Crystal, Symmetry, Method, Magnetization μ_0M (r2SCAN) [T]
Fe₂TcAl, Fm3̄m, r2SCAN, 0.00
Sc₅MgCo₄, P4/mmm, r2SCAN, 0.10
Li₃Ni₄Cu, Pmna, r2SCAN, 0.16
YFe, R3̄m, r2SCAN, 0.41